Computed values

IrMoSe₄ (P1)
functional: r2SCAN+rVV10
effective hole mass for density of states calculations: 2.7 mₑ
300 K effective density of valence-band states NV: 1.1e+20 cm⁻³
ΔE(VB1–VB2): 0.17 eV